First-principles data

| compound | space group | system | theory | remark | result | measured |
|---|---|---|---|---|---|---|
| PdRh3Te8 | C2/m | - | r2SCAN+rVV10 | - | states at Fermi level with spin-orbit coupling 0.42 per eV per atom | - |
| LaIrAsO | P4/nmm | - | r²SCAN | metallic, and in good metals electrons carry most of the heat | electronic thermal conductivity by Wiedemann Franz at 300 K 12 W/(m K); bulk over shear modulus 1.88; longitudinal sound speed 4.46 km/s; transverse sound speed 2.49 km/s; mean sound speed 2.77 km/s; Debye temperature 314 K; minimum lattice thermal conductivity 0.76 W/(m K) | - |
| Ba6Cu3N5 | P42mc | - | r²SCAN | - | gap slope with pressure 14.8 meV/GPa; calculated gap slope with log volume -0.81 eV; calculated least direct gap slope with log volume -1.60 eV; hydrostatic bulk modulus 54.3 GPa | - |
| AuSnNb2S4 | P-3m1 | 119Sn Mössbauer spectrum | r²SCAN | - | isomer shift against CaSnO3 or SnO2 (Sn) 3.08 mm/s; quadrupole splitting (Sn) -1.18 mm/s; field gradient Vzz (Sn) 14.2 ×10²¹ V/m²; field gradient's asymmetry (Sn) 0.00 | - |
| monoclinic K$_3$PuSb$_2$Te$_6$ | C2/m | - | r2SCAN+rVV10 | - | mean Bader charge (K) 0.79 e; mean Bader charge (Pu) 1.61 e; mean Bader charge (Sb) 0.75 e; mean Bader charge (Te) -0.91 e | - |
| triclinic ClS$_3$Te$_2$ | P$\bar{1}$ | - | r2SCAN+rVV10 shifted to the HSE06 gap | - | calculated onset above band gap 0.15 eV; onset of direct absorption at 10 per μm 2.12 eV; direct absorption at 589 nm 8.7 per μm; efficiency of an ideal solar cell 0.5 μm thick by direct absorption 23.4 % | - |
| Ca8Pd2Cu | Cm | - | r²SCAN | - | quadrupole coupling size (Cu) 6.88 MHz; highest NQR line (Cu) 3.92 MHz | - |
| tetragonal AlGaTe$_4$Zn | I$\bar{4}$ | - | r2SCAN+rVV10 | - | mean Bader charge (Zn) 0.58 e; mean Bader charge (Ga) 0.70 e; mean Bader charge (Al) 1.98 e; mean Bader charge (Te) -0.81 e | - |
| orthorhombic MgOSc$_3$ | Cmcm | - | r²SCAN | - | field gradient Vzz (Mg) 1.29 ×10²¹ V/m²; field gradient's asymmetry (Mg) 0.74; quadrupole coupling size (Mg) 6.20 MHz; highest NQR line (Mg) 1.71 MHz; field gradient Vzz (O) 0.69 ×10²¹ V/m²; field gradient's asymmetry (O) 0.79 | - |
| monoclinic BaGaNi | C2/m | - | r2SCAN+rVV10 | - | quadrupole coupling size (Ni) 18.5 MHz; highest NQR line (Ni) 10.1 MHz; field gradient Vzz (Ga) 5.63 ×10²¹ V/m²; field gradient's asymmetry (Ga) 0.29; quadrupole coupling size (Ga) 23.3 MHz; highest NQR line (Ga) 11.8 MHz | - |
| tetragonal BaPt$_3$Si | P4mm | - | r²SCAN | - | mean Bader basin volume (Ba) 21.6 Å³; mean Bader basin volume (Pt) 22.5 Å³; mean Bader basin volume (Si) 9.5 Å³ | - |
| Na2ReO3 | P63/mcm | - | r2SCAN shifted to the HSE06 gap | - | refractive index at 589 nm (across c) 2.04; refractive index at 589 nm (along c) 2.69 | - |
| tetragonal Ni$_2$PtSc | P4/mmm | - | r²SCAN | - | electrons per atom (filled shells, Sc 3d) 2.0; band centre from the Fermi level (filled shells, Sc 3d) -2.80 eV; electrons per atom (filled shells, Ni 3d) 8.8; band centre from the Fermi level (filled shells, Ni 3d) -1.74 eV; electrons per atom (filled shells, Pt 5d) 9.0; band centre from the Fermi level (filled shells, Pt 5d) -3.79 eV | - |
| rhombohedral Ba$_6$Co$_2$N$_6$O | R$\bar{3}$ | - | r²SCAN | - | quadrupole coupling size (Co) 24.7 MHz; highest NQR line (Co) 5.06 MHz; field gradient Vzz (O) -0.22 ×10²¹ V/m²; field gradient's asymmetry (O) 0.72; quadrupole coupling size (O) 0.134 MHz; highest NQR line (O) 0.037 MHz | - |
| tetragonal GaNiRhV | I$\bar{4}$m2 | - | r²SCAN | - | states at the Fermi level per eV per atom of its element (V 3d) 0.70; states at the Fermi level per eV per atom of its element (Ni 3d) 0.30; states at the Fermi level per eV per atom of its element (Rh 4d) 0.26; states at the Fermi level per eV per atom of its element (Ga 4s) 0.008; states at the Fermi level per eV per atom of its element (Ga 4p) 0.11 | - |
| Mg8InSn4 | Pm-3m | - | r²SCAN | - | electrons per atom (filled shells, Sn 5p) 4.3; band centre from the Fermi level (filled shells, Sn 5p) -2.95 eV | - |
| tetragonal PuRbSe$_4$ | P4/nbm | - | r2SCAN+rVV10 | - | electron density of states mass 9.6 m_e; effective density of conduction states at 300 K 7.5e+20 per cm³; distance to the next conduction band of its spin 0.00 eV; hole mass 8.3 m_e; hole density of states mass 9.9 m_e; effective density of valence states at 300 K 7.9e+20 per cm³ | - |
| Bi2Te3 | P-3m1 | - | r2SCAN+rVV10 | - | mean electron mass 0.17 electron masses | Bi2Te3 (tetradymite, R-3m): electron mass 0.58 m_e (density-of-states) |
| Ra2CeO4 | Pbam | - | r²SCAN | - | volume 19.7 Å³ per atom | - |
| orthorhombic H$_2$LiO$_8$P$_2$V | P2$_1$2$_1$2 | - | r2SCAN+U shifted to the HSE06 gap | - | refractive index at 589 nm (along a) 1.68; refractive index at 589 nm (along b) 1.64; refractive index at 589 nm (along c) 1.75 | - |
| Li3Mg2WO6 | C2/m | - | r2SCAN+U | - | electrons per atom (filled shells, W 5d) 3.3; band centre from the valence band top (filled shells, W 5d) -5.34 eV; electrons per atom (filled shells, O 2p) 5.2; band centre from the valence band top (filled shells, O 2p) -4.12 eV | - |
| cubic CaInYZn | F$\bar{4}$3m | - | r²SCAN | - | interband ε2 (3 eV) 12; interband ε2 (5 eV) 6.5 | - |
| CaNiIn | Pnma | - | r²SCAN | - | width of hyperbolic range 0.00 eV; mean interband ε2 from 800 to 2500 nm 36 | - |
| monoclinic Br$_2$Cu$_2$O$_6$Sr$_2$Te | P2$_1$/c | - | r²SCAN | - | mean spins with what they induce (Cu) 0.90 μB | - |